According to r2SCAN+rVV10, triclinic C16H10Fe4O12S4 [P-1] has an enthalpy of formation of -0.52 eV per atom. According to r2SCAN, YRu2RhGa4 [R-3m] has a free-carrier plasma energy without interband screening of 3.91 eV, a lowest of the three principal unscreened plasma energies of 1.70 eV, a ħω of the lowest plasmon of 17.81 eV, a solar-weighted absorptance of an optically thick sample of 44 %, a fraction of daylight transmitted by a 10-nm-thick film of 24 % and a bandwidth of hyperbolic dispersion of 0.07 eV. At the r2SCAN level, cubic CoFe15 [Pm-3m] shows a dip position in the reflection spectrum of 390 nm and a reflectivity at the dip wavelength of 47 %. According to r2SCAN, K2ZnCr4O14·2H2O [P-1] has an absolute value of eQV_zz/h at the zinc nucleus of 5.73 MHz and a frequency of the uppermost Zn NQR line of 1.70 MHz. According to r2SCAN, tetragonal AlGa2MgBa [I-4m2] has a resistivity–mean free path product along the worst axis of 33.2 ×10⁻¹⁶ Ω m². At the r2SCAN+rVV10 level, monoclinic PuSmRb2Te4 [P2/m] shows a CBM effective mass of 12.00 mₑ. At the HSE06 level, Rb2NaAsF6 [Fm-3m] shows a calculated bandgap of 5.99 eV. According to r2SCAN, güggenite (MgCu2O3) has a CBM effective mass of 4.20 mₑ. At the r2SCAN level, cubic PdRuPuU [F-43m] shows a R at λ = 450 nm of 64 %, a R at λ = 550 nm of 64 %, a R at λ = 633 nm of 66 % and a R at λ = 650 nm of 66 %. At the r2SCAN level, orthorhombic MgBaSi [Pnma] shows an effective hole mass along the crystallographic c axis of 0.31 mₑ, a hole mass along the b-axis of 0.41 mₑ and an effective hole mass parallel to a of 0.46 mₑ. According to r2SCAN, tetragonal Zn2CaSrF8 [I-4] has an in-plane electron effective mass m*ab of 0.57 mₑ and a me* along c of 0.59 mₑ. According to r2SCAN, orthorhombic Rh4Sc5Si6 [Immm] has a C_abs/V of a small sphere in water (400–700 nm) of 13 μm²/μm³ and a C_abs/V of a small sphere in water (700–1350 nm) of 6.5 μm²/μm³. According to r2SCAN with spin–orbit coupling, trigonal SbTeCl [P3m1] has a spin-orbit-induced spin splitting in the valence band of 89 meV, a coefficient α of the SOC-induced valence-band spin splitting of 1.1 eV Å and a spin splitting of the conduction band of 0.00 meV. According to r2SCAN+U, neltnerite (Mn6CaSiO12) has an elastic modulus c11 of 277 GPa, an elastic modulus c12 of 130 GPa, an elastic modulus c13 of 127 GPa, an elastic modulus c33 of 307 GPa, an elastic modulus c44 of 65.4 GPa and an elastic modulus c66 of 36.7 GPa. According to r2SCAN+rVV10, CdAl2I8 [C2/m] has an electron density-of-states effective mass of 1.4 mₑ, a Nc at 300 K of 4.2e+19 cm⁻³, an energy distance from the lowest conduction band to the next of 0.58 eV, a mh of 2.0 mₑ, an effective hole mass for density of states calculations of 3.6 mₑ and an effective DOS Nv (T = 300 K) of 1.7e+20 cm⁻³. According to r2SCAN, Sr2Sn3Ge [Imm2] has an absolute value of eQV_zz/h at the germanium nucleus of 36.7 MHz and a frequency of the uppermost Ge NQR line of 6.04 MHz. At the r2SCAN level, cubic AlNbTa6 [Pm-3] shows a R at λ = 450 nm of 55 %, a R at λ = 550 nm of 63 %, a R at λ = 633 nm of 63 % and a R at λ = 650 nm of 63 %. According to r2SCAN, CaAg2AlS4 [I-42m] has an elastic modulus c11 of 104 GPa, an elastic modulus c12 of 57.9 GPa, an elastic modulus c13 of 34.0 GPa, an elastic modulus c33 of 83.6 GPa, an elastic modulus c44 of 12.7 GPa and an elastic modulus c66 of 17.8 GPa. According to r2SCAN+rVV10 shifted to the HSE06 gap, monoclinic PaSc2K2S6 [C2/m] has an index of refraction along b at a wavelength of 589 nm of 2.08, an index of refraction for a-polarized light (589 nm) of 2.09 and a refractive index at 589 nm normal to the ab plane of 2.10. At the r2SCAN level, tetragonal Pt4TaMg3 [P4/mmm] shows a plasma energy ħω_p of 5.68 eV, an rms electron group velocity at EF of 7.53 ×10⁵ m/s, a λ × ρ0 of 12.4 ×10⁻¹⁶ Ω m², a lowest free-carrier plasma energy of 5.22 eV, an ωp,max of 5.90 eV and a ρλ product along the best axis of 11.7 ×10⁻¹⁶ Ω m². At the r2SCAN+rVV10 level, MgZnTe2 [Pmn21] shows a magnesium electric field gradient (Vzz) of -0.25 ×10²¹ V/m², an asymmetry parameter η of the Mg EFG tensor of 0.43, an absolute value of eQV_zz/h at the magnesium nucleus of 1.20 MHz, a frequency of the uppermost Mg NQR line of 0.349 MHz, a zinc electric field gradient (Vzz) of 0.32 ×10²¹ V/m² and an asymmetry parameter η of the Zn EFG tensor of 0.71. At the r2SCAN+rVV10 level, triclinic C13H16N2O4 [P-1] shows an energy above the ground-state hull of 156 meV atom⁻¹, a cohesive energy Ec of 4.85 eV per atom and a D_calc of 1.44 g cm⁻³. At the r2SCAN level, orthorhombic Rh2MgB [Pmma] (remark: elastically unstable) shows an elastic modulus c44 of 89.2 GPa, an elastic modulus c55 of -23.3 GPa and an elastic modulus c66 of 58.6 GPa. At the HSE06 level, Sr5OSe4 [I4] shows a calculated direct band gap of 3.62 eV, a calculated E_gap with SO coupling of 3.17 eV and a calculated SOC-corrected minimum direct gap of 3.49 eV. At the r2SCAN level, cubic ZnRhCoV [F-43m] shows a Zn 3d orbital occupancy per atom of 9.9 and a Zn 3d-band center vs. EF (occupied states) of -7.37 eV. At the r2SCAN level, tetragonal Ga8AuMg2 [P4/mmm] shows a shortest Au–Ga bond length of 2.66 Å, a distance between nearest gallium atoms of 2.81 Å and a shortest Mg–Ga bond length of 2.88 Å. According to r2SCAN, filled skutterudite Fe4YP12 has an Y 4d orbital occupancy per atom of 2.2, an Y 4d-band center vs. EF (occupied states) of -4.21 eV, a Fe 3d orbital occupancy per atom of 7.1, a Fe 3d-band center vs. EF (occupied states) of -1.40 eV, a P 3p orbital occupancy per atom of 3.4 and a P 3p-band center vs. EF (occupied states) of -3.95 eV. At the r2SCAN level, hexagonal Sn2PtHf6 [P-62m] shows an incompressibility of 133 GPa. At the r2SCAN level, hexagonal NiHf6Ge2 [P-62m] shows an electronic DOS at the Fermi energy of 0.74 per eV per atom. At the r2SCAN level, trigonal AgBaNaH4 [P3m1] shows an in-plane electron effective mass m*ab of 0.96 mₑ and a me* along c of 1.2 mₑ. According to r2SCAN, Ac2Au4ZnSi3 [P-4m2] has a Zn 3d orbital occupancy per atom of 10, a Zn 3d-band center vs. EF (occupied states) of -7.63 eV, a Si 3p orbital occupancy per atom of 3.1 and a Si 3p-band center vs. EF (occupied states) of -3.48 eV. At the r2SCAN+rVV10 level, Na2YPaSe4 [P2/m] shows a max. atomic-sphere spin moment ms of 1.33 μB.